Task: estimate the DFT-HSE06 result for Pb4S3Se (Cmmm) (+1.5% biaxial strain in the (001) plane).
Answer: calculated smallest direct gap 0.969 eV

Task: estimate the BLYP result for NaLiTa2Se6 (R32).
Answer: atomic volume 24.8 A^3/atom

Task: estimate the DFT-r2SCAN result for wurtzite-stannite AZTS.
Answer: effective mass of electrons 0.15 m_0

Task: estimate the DFT-HSE06 result for a 2D form of GeSSe (in the unit cell of SnSSe).
Answer: calculated bandgap energy 1.04 eV

Q: What does DFT-HSE06 give for tetragonal ordered Mg<sub>0.5</sub>Cd<sub>0.5</sub>S (#123)?
A: The calculated smallest direct gap is 2.484 eV.

Q: What does PBE+D3(BJ) give for In3GaSe4 (P3m1) (-1% uniaxial strain along [11-20])?
A: The calculated smallest direct gap is 0.428 eV.

Task: estimate the PBE0 result for trigonal Cd<sub>4</sub>SSe<sub>2</sub>Te (#156).
Answer: calculated smallest direct gap 1.531 eV

Task: estimate the DFT (LDA) result for tetragonal Cd<sub>3</sub>S<sub>2</sub>Te (#139).
Answer: atomic volume 21.6 A^3/atom

Q: What does DFT-PBEsol give for orthorhombic ordered Ge<sub>0.25</sub>Si<sub>0.75</sub>O<sub>2</sub> (#47) (uniaxial [001] strain of -0.5%)?
A: The effective mass of electrons is 0.43 m_0.

Task: estimate the PET-OMAD-S (machine-learned potential) result for trigonal ordered Sn<sub>0.125</sub>Si<sub>0.875</sub>C (#156).
Answer: C<sub>44</sub> 113.9 GPa, Poisson's ratio (Voigt–Reuss–Hill average) 0.202, estimated Vickers hardness (empirical correlation) 22.40 GPa, polycrystalline longitudinal elastic wave velocity v<sub>l</sub> 10.12 km s⁻¹, transverse acoustic velocity v<sub>T</sub> in polycrystalline form 6.183 km s⁻¹ and Debye temperature derived from elastic moduli 913.9 K

Q: What does DFT-PBEsol give for hexagonal MoPdGe (#189) (remark: doubtful: it includes the strain energy of another functional's geometry)?
A: The formation energy from the elements is -0.15 eV/atom.

Q: What does DFT-r2SCAN give for cubic MgTi<sub>2</sub>O<sub>4</sub> (#227) ((001)-plane biaxial strain: -1.6%)?
A: The calculated density is 4.090 g cm⁻³, the mean NN distance is 1.968 Å, the shortest Ti–X distance (X in the first shell) is 2.038 Å, the longest Ti–X distance (X = first-shell neighbor) is 2.052 Å and the strain component in the direction normal to (001) is 1.875 %.
In experiments on unstrained MgTi2O4 (spinel, Fd-3m), the density is 4.05 g/cm³ (pycnometry).

Task: estimate the DFT-r2SCAN result for tetragonal HgBi<sub>3</sub> (#139).
Answer: formation energy from the elements 0.19 eV/atom

Task: estimate the MACE-MPA-0 (machine-learned potential) result for LuYTa2O8 (P2).
Answer: formation energy from the elements -3.45 eV/atom

Q: What does r²SCAN+rVV10 give for tetragonal LaYSc<sub>2</sub>O<sub>6</sub> (#123)?
A: The effective mass of electrons is 0.63 m_0.

Task: estimate the Stillinger-Weber (force field) result for trigonal ordered ZnS<sub>0.5</sub>Se<sub>0.5</sub> (#156).
Answer: atomic volume 21.4 A^3/atom